Simulation summary

Calculations on monoclinic GaCu2Se2S (space group Cc) with r2SCAN meta-GGA (remark: metallic, and in good metals electrons carry most of the heat) yield a bulk over shear modulus of 2.80, a longitudinal sound speed of 4.59 km/s, a transverse sound speed of 2.26 km/s, a mean sound speed of 2.54 km/s, a Debye temperature of 277 K and a minimum lattice thermal conductivity of 0.68 W/(m K).